Calculated properties

| Formula | Case | Functional | Remark | Isotropic part of the ⁷⁵As hyperfine interaction [MHz] | Axial hyperfine interaction parameter b for ⁷⁵As (where A∥ = a + 2b) [MHz] |
|---|---|---|---|---|---|
| cubic GaAs | Ga-on-As antisite defect neighboring a Si-for-As substitution, charge 0, spin 1/2, about C1 symmetry, nucleus: As with 4 Ga at 2.45 to 2.47 Å, 4.04 Å from the atom with the most spin | r²SCAN on HSE06 geometries | sensitive to the k-mesh; the isotropic part lacks core polarization; in a test radical the isotropic part was over 25% off the all-electron value | 39.1 | 22.9 |